First-principles data

ordered Sn0.625Si0.375 in No. 115
functional: WC
Debye characteristic temperature from elastic data: 246.3 K

IrAlO4 in No. 65
functional: vdW-DF
remark: doubtful: it includes the strain energy of another functional's geometry
energy relative to the ordered I41md structure: 55.67 meV atom⁻¹